Calculations on the reaction [C4H9O3P]H* + Hf(OtBu)4 → [C4H9O3P]Hf(OtBu)3* + tBuOH (Hf(OtBu)4 = tetrakis(tert-butoxo)hafnium) at a full inhibitor layer of butylphosphonic acid (bound by BuPO3H2 + OH* → PC4H10O3* + H2O; 3.4 per nm²), less one molecule per cell, on OH-terminated amorphous SiO$_2$ (4.1 OH nm⁻²) (1.45 nm² cell, gas at 10 Pa) with transition-state theory on rev-vdW-DF2//r2SCAN+rVV10 (remark: not checked against measurements; a chelated product may be lower; an upper limit; one patch of a glass that a learned potential made; the slab has a lower form; with estimated vibrations) yield an Arrhenius desorption energy E$_{des}$ of the gaseous product, T = 250 °C of 0.52 eV and a decadic logarithm of the rate constant for release of the gaseous product from the surface in s⁻¹ at 250 °C of 12.4.